Within rVV10, a sheet of V2MoTe6 (space group C2/m) (2 layers) (remark: doubtful) is found to have a near-Fermi-level density of states (DOS, window half-width ≈ 0.2 eV) of 0.428 states/eV per atom.
Sn2Au3Sb2 (space group C2/m) was studied in vdW-DF3-opt1, where its near-Fermi-level density of states (DOS, window half-width ≈ 0.2 eV) equals 0.416 states/eV per atom.
Within HLE17, the (010) face of WSi2C3 (space group Imm2) (19.1 Å thick) is found to have a near-Fermi-level density of states (DOS, window half-width ≈ 0.2 eV) of 0.303 states/eV per atom.
Within r2SCAN, In4PdPt2 (space group R-3m) is found to have a near-Fermi-level density of states (DOS, window half-width ≈ 0.2 eV) of 0.431 states/eV per atom.
The (001) face of NiTi2As (space group P2_1/m) (13.1 Å thick) was studied in HSE06, where its near-Fermi-level density of states (DOS, window half-width ≈ 0.2 eV) equals 0.603 states/eV per atom.
Within r2SCAN, the (110) face of RhMnHf2 (space group P4/mmm) (11.2 Å thick) is found to have a near-Fermi-level density of states (DOS, window half-width ≈ 0.2 eV) of 0.469 states/eV per atom, a spin polarization near E_F of -19.37 % and a largest local spin magnetic moment μ_spin of 3.581 μ_B.
Within HSEsol, the (101) face of InZn2Sc3 (space group P4/mmm) (9.5 Å thick) is found to have a near-Fermi-level density of states (DOS, window half-width ≈ 0.2 eV) of 0.616 states/eV per atom.
The (110) face of half-Heusler PtYbSb (4.6 Å thick) was studied in r2SCAN (remark: doubtful), where its near-Fermi-level density of states (DOS, window half-width ≈ 0.2 eV) equals 4.272 states/eV per atom.
Within LDA, the (110) face of Pd2Sc3 (space group P4/mmm) (9.2 Å thick) is found to have a near-Fermi-level density of states (DOS, window half-width ≈ 0.2 eV) of 0.991 states/eV per atom.
Within PBEsol, the (010) face of GaCoZr2 (space group P2_1/m) (3.7 Å thick) is found to have a near-Fermi-level density of states (DOS, window half-width ≈ 0.2 eV) of 1.029 states/eV per atom.
CrCoP2 (space group P2_1/m) was studied in HSE03, where its near-Fermi-level density of states (DOS, window half-width ≈ 0.2 eV) equals 0.433 states/eV per atom.
RhSrBaGe (space group R3m) was studied in PBEsol, where its near-Fermi-level density of states (DOS, window half-width ≈ 0.2 eV) equals 1.083 states/eV per atom, its shear modulus (VRH average) equals 7.58 GPa, its VRH Young's modulus equals 20.52 GPa, its second-order elastic constant C11 equals 63.51 GPa, its second-order elastic constant C12 equals 33.98 GPa and its second-order elastic constant C13 equals 5.46 GPa.